formula & case & method & remark & result \\
\hline
amorphous HfO2 with 6.7 OH per nm² & F atom (bonded to C, and to Hf of the surface) of intact adsorbed CHF3, coverage 0.84 per nm² & HSE06 ΔSCF on r2SCAN+rVV10 geometries & its lab check passed, but had no case like this; one small patch, and a learned potential made the glass & E_B(F 1s) (adsorbate-free surface E_vac = 0, calibrated to one experimental line) 693.15 eV \\
(101) surface of α-cristobalite SiO2 with a single-silanol density of 4.9 nm⁻² & C atom (in C12H15HfO; bonded to H, 2 C and Hf; one of 8 alike) of the adsorbed product of the step O-Hf(MeCp)2(OMe)* + H2O + H2O → O-Hf(MeCp)2(OH)* + MeOH + H2O (earlier: Hf(MeCp)2Me(OMe) binds at O-H and loses Me as CH4), surface coverage 0.61 nm⁻² & PBEsol ΔSCF on r2SCAN+rVV10 geometries & not checked against measurements; the product may have lower forms & core-level C 1s binding-energy shift (relative to C bonded to H, 2 C and Hf in gaseous Hf(MeCp)2Me(OMe), 1.42, 1.42 and 2.50 Å from its heavy neighbours) 0.43 eV \\
AsH3 on the AlN(0001) surface with 3/4 ML NH2 and 1/4 ML NH3 on the top Al atoms & undissociated, 1.00 molecules/nm² & r2SCAN+rVV10 in VASP & not checked against measurements; the slab has an unscreened polarization field & E_ad (negative values indicate attraction to the surface) -0.24 eV \\
hydrogen abstraction from H2O* by acac*, yielding OH* and Hacac*, on Mo(111) & Hacac: acetylacetone (enol), acac: acetylacetonate & harmonic transition-state theory on RPBE//rev-vdW-DF2 & - & log10 of the forward reaction rate per site in s⁻¹ at unit coverages and 200 °C 10.7; log10 of the forward reaction rate per site in s⁻¹ at unit coverages and 300 °C 11.0; log10 of the forward reaction rate per site in s⁻¹ at unit coverages and 400 °C 11.2; base-10 logarithm of the per-site reverse rate constant in s⁻¹ at 300 °C and unit coverages 13.1 \\